{"formula": "RhKRbCl6", "sg": "P312", "xc": "hybrid DFT (HSE06)", "theoretical energy gap [eV]": 1.50}